M06 predicts that LiBiOSe (space group P4/nmm, no. 129) has a calculated band gap of 2.90 eV.
HISS gives VMoPt4 (space group Pmmm, no. 47) (on the lattice of NbMoPt4) a calculated band gap of 0.00 eV.
rev-vdW-DF2 predicts that WTaAl2 (space group Cmmm) has a calculated band gap of 0.00 eV.
LDA gives Ag3AlGa2O6 (space group C2/m, no. 12) a calculated band gap of 1.13 eV.
HSE06 predicts that GaBNP (space group Pmc2_1, no. 26) (-1.2% uniaxial strain along [100]) has a calculated band gap of 1.32 eV.
HSE06 predicts that Li2Al2Se3Te (space group C2) has a calculated band gap of 3.52 eV.
DD-r²SCANH predicts that Rb2Zn2OSe2 (space group C2/m, no. 12) (+1% uniaxial strain along [100]) has a calculated band gap of 3.87 eV.
BLYP predicts that Mg4ZnO5 (space group R-3m, no. 166) has a calculated band gap of 3.72 eV.